{"formula": "ScGa2AlN4", "sg": "I-4", "xc": "PET-MAD-S 1.6+D3(BJ) (machine-learned potential)", "compression modulus [GPa]": 183}
{"formula": "Ti4Cr", "sg": "I4/m", "case": "+3% biaxial strain in the (001) plane, other dimensions held", "xc": "CHGNet 0.3.0 (machine-learned potential)", "remark": "without LO-TO splitting", "highest phonon wavenumber at q = 0 (without LO–TO splitting) [cm-1]": 184}
{"formula": "B₂Ga₂O₇Sr", "sg": "R32", "xc": "PBEsol", "lowest Γ-point phonon frequency excluding acoustic modes (imaginary reported as negative) [cm-1]": -70.59, "⟨ε∞⟩": 2.700, "mean long-wavelength refractive index": 1.643, "Δn (ne − no)": -0.046}
{"formula": "Ba₂RhRuSn₂", "sg": "P4̄m2", "xc": "PET-MAD-S 1.6 (machine-learned potential)", "compression modulus [GPa]": 38}
{"formula": "gold(I) sulfide", "sg": "Pn3̄m", "xc": "GW (G₀W₀@PBEsol)", "calculated band gap Eg [eV]": 2.84}
{"formula": "Ge3N4", "sg": "P31c", "case": "+2.4% uniaxial strain along [11-20]", "xc": "MACE-MPA-0+D3(BJ) (machine-learned potential)", "strain energy Es [meV/atom]": 4.734, "uniaxial stress (tension positive) [GPa]": 5.090}
{"formula": "B₄GaP₄Sb", "sg": "I4̄", "xc": "AM05", "mean atomic volume [Å³ per atom]": 14.4}
{"formula": "AgAl₂PdTi₂", "sg": "P6̄m2", "xc": "r2SCAN", "density of states within about 0.2 eV of the Fermi energy [states/eV per atom]": 0.784, "free-carrier plasma energy averaged over all directions [eV]": 4.299, "Drude plasma frequency for light polarized in the basal plane [eV]": 2.547, "bare c-axis plasma frequency ωp,c [eV]": 6.516, "ρ × λ (directional average) [10⁻¹⁶ Ω m²]": 10.53, "resistivity–mean free path product in the basal plane [10⁻¹⁶ Ω m²]": 28.05}
{"formula": "Rb2NaKH4", "sg": "Cmmm", "xc": "BEEF-vdW", "lowest Γ-point phonon frequency excluding acoustic modes (imaginary reported as negative) [cm-1]": -197.1}
{"formula": "Co₂CuMnN", "sg": "P4/mmm", "xc": "r2SCAN", "formation energy [eV/atom]": -0.12}
{"formula": "C₄MoTaV₂", "sg": "Pmm2", "xc": "PBEsol", "mean atomic volume [Å³ per atom]": 9.7}
{"formula": "Ga₂Na₂OSe₃", "sg": "C2", "case": "-1% axial strain in the [010] direction", "xc": "HISS+SOC", "calculated lowest direct band-gap energy E_dir [eV]": 3.449}
{"formula": "BiIn₄", "sg": "P3̄m1", "xc": "r2SCAN", "lattice parameter a [Å]": 3.466, "unit-cell parameter c [Å]": 13.38, "theoretical density [g cm⁻³]": 7.972, "⟨dNN⟩ [Å]": 3.312, "shortest In–neighbor distance in the first coordination shell [Å]": 3.283, "longest center-to-vertex distance in the In coordination polyhedron [Å]": 3.466}
{"formula": "Au₃GeSr₂", "sg": "R3̄m", "xc": "HSEsol", "remark": "without LO-TO splitting", "highest phonon wavenumber at q = 0 (without LO–TO splitting) [cm-1]": 155}
{"formula": "BiNa₂Te₄Y", "sg": "P2/m", "case": "(100) biaxial strain, ε = +1%", "xc": "mTASK", "calculated band gap Eg [eV]": 2.39}
{"formula": "In2Ga2S3Se", "sg": "R3m", "case": "+1% biaxial strain in the (0001) plane", "xc": "optB88-vdW", "strain energy Es [meV/atom]": 1.500, "direction-averaged in-plane stress σip (positive for tension) [GPa]": 0.890}
{"formula": "HfNi2Ga", "sg": "Fm-3m", "case": "on the lattice of TiNi2Ga", "xc": "LDA", "density of states within about 0.2 eV of the Fermi energy [states/eV per atom]": 0.651, "⟨vF⟩ [10⁵ m/s]": 3.583, "largest atomic spin magnetic moment [μB]": 0.000}
{"formula": "ordered Mg₀.₂₅Zn₀.₇₅Te", "sg": "P4̄3m", "xc": "PET-MAD-S 1.6 (machine-learned potential)", "mean atomic volume [Å³ per atom]": 29.7}
{"formula": "Al₂GeTe", "sg": "I4̄2d", "xc": "r2SCAN", "hole effective mass (harmonic mean over directions) [m_0]": 0.233}
{"formula": "InO₆SbTe", "sg": "P312", "xc": "HSE06", "theoretical density [g cm⁻³]": 5.073, "⟨dNN⟩ [Å]": 2.047, "lattice parameter a [Å]": 5.249, "average nearest-neighbor distance at the 6-coordinate In site [Å]": 2.885}
{"formula": "InO₆Rb₃Tl₂", "sg": "C2/m", "xc": "PBEsol", "remark": "without LO-TO splitting", "highest phonon wavenumber at q = 0 (without LO–TO splitting) [cm-1]": 436}
{"formula": "LaFClI", "sg": "R3m", "xc": "PET-MAD-S 1.6+D3(BJ) (machine-learned potential)", "c44 [GPa]": 6.06, "VRH Poisson's ratio": 0.279}
{"formula": "Ga₂GeO₆Zn", "sg": "R3", "xc": "HISS+SOC", "calculated lowest direct band-gap energy E_dir [eV]": 5.871, "Hill shear modulus [GPa]": 93.75, "E_VRH [GPa]": 248.6, "c11 [GPa]": 423.0, "c12 [GPa]": 200.7, "c13 [GPa]": 132.3}
{"formula": "BaH₂Pt", "sg": "R3̄m", "xc": "SCAN+rVV10", "formation energy [eV/atom]": -0.72}
{"formula": "tellurium", "sg": "P3₂21", "xc": "rVV10", "mean atomic volume [Å³ per atom]": 37.5}
{"formula": "MoNbP₄Ta₂", "sg": "P3m1", "xc": "HSE06", "formation energy [eV/atom]": -1.01}
{"formula": "In₂Zr", "sg": "Fddd", "xc": "SCAN", "calculated band gap Eg [eV]": 0.00}
{"formula": "Be₃CdMg₂Se₆", "sg": "C2", "xc": "r2SCAN", "me* [m_0]": 0.22}
{"formula": "InAlN2", "sg": "R3m", "case": "+0.8% biaxial strain in the (10-10) plane", "xc": "PET-OMat-S (machine-learned potential)", "lattice thermal conductivity at 300 K, averaged over x, y and z [W/(m K)]": 69.57, "phonon thermal conductivity κph in the plane normal to c at 300 K [W/(m K)]": 75.34, "c-axis lattice thermal conductivity at 300 K [W/(m K)]": 58.02, "κl,avg (300 K, no isotope scattering) [W/(m K)]": 70.30}
{"formula": "CuSr", "sg": "R3̄m", "case": "-1% axial strain in the [0001] direction", "xc": "HSE06", "remark": "without LO-TO splitting", "highest phonon wavenumber at q = 0 (without LO–TO splitting) [cm-1]": 160}
{"formula": "AuC₂GaNb₄", "sg": "P6̄m2", "xc": "r2SCAN", "electron-phonon resistivity at 300 K [uOhm cm]": 29.4}
{"formula": "SrMgO2", "sg": "P3121", "xc": "rev-vdW-DF2", "remark": "doubtful: it includes the strain energy of another functional's geometry", "formation energy [eV/atom]": -2.85}